Within r²SCAN+rVV10, SiH2 adsorbed on α-cristobalite SiO2(101) with 2.4 OSiMe3 and 2.4 OH per nm² (coverage 0.61 per nm², reacted: SiCH5 (with CH3 from the surface, on Si)) (remark: not checked against measurements; one of several forms of this termination; other products may be lower) is found to have an E_ads for reactive adsorption from the gas phase (negative if exothermic) of -2.73 eV.